First-principles data

Crystal; Symmetry; System; Theory; Remark; Surface energy [J/m²]
cubic SmBi3O6; Pa-3, #205; (110) face; DFT-r2SCAN; -; 0.52
Ag7CuTa4Nb4O24; I4mm; (100) surface; DFT-r2SCAN; may be polar; 0.96